DFT results

With LAK on r2SCAN geometries, we obtain for an O atom (bonded to 2 In and 1 Ga; 3.20 Å from the defect) at interstitial H (charge -1; as H on metal; nearest metals In at 1.8 Å, Ga at 2.7 Å, Zn at 2.9 Å, Ga at 2.9 Å and In at 2.9 Å) in amorphous InGaZnO4 (cooled at 3 K/ps) (remark: such values missed their lab check; a learned potential made the glass; usually not the lowest form at this charge; includes a lasting rearrangement of the glass) an electric quadrupole coupling constant C_Q of the O-17 nucleus of 5.01 MHz.